Simulation summary

MoWO6, 2D sheet, biaxial strain ε_∥ = -2%; HSE06 hybrid DFT (remark: doubtful); E_vac − E_VBM: 9.74 eV
CrPSe4, sheet; DFT (PBE); E_vac − E_VBM: 5.26 eV
Bi2SeTe2, sheet, +2% uniaxial strain in its plane, at right angles to a shortest lattice vector, other dimensions held; HSE06@PBE (remark: doubtful); E_vac − E_VBM: 6.25 eV
MoS2 (molybdenum(IV) sulfide), 2D sheet, biaxial strain ε_∥ = +1%; DFT (PBE); E_vac − E_VBM: 5.85 eV
HfS2, sheet; HSEsol; E_vac − E_VBM: 7.04 eV
WS2, sheet, +2% biaxial strain in its plane; WC; E_vac − E_VBM: 5.66 eV
MoWTe4, 2D sheet; r2SCAN+SOC; E_vac − E_VBM: 4.69 eV
InS (indium monosulfide), 2D sheet; HSE06@PBE; E_vac − E_VBM: 6.91 eV
MoSeS (molybdenum sulfide selenide), 2D sheet; DFT (PBE) (remark: doubtful); E_vac − E_VBM: 5.46 eV
GeBi2Te4, 2D sheet; DFT (PBE); E_vac − E_VBM: 5.20 eV
HAlO2, 2D sheet, uniaxial ΔL/L_0 = +2.4% along the in-plane direction orthogonal to a shortest lattice vector; DFT (PBEsol); E_vac − E_VBM: 5.80 eV
GaTlSSe, 2D sheet; DFT-LDA (remark: doubtful); E_vac − E_VBM: 5.98 eV